Crystal  Space group  Case  Theory  Result
L12-ordered Fe3Pt  -  tungsten incorporated on the platinum sublattice, 1 in 8  GGA-PBEsol  substitution energy 0.84 eV
MgAgF4  P21/c  -  TASK  calculated VBM–CBM gap 0.00 eV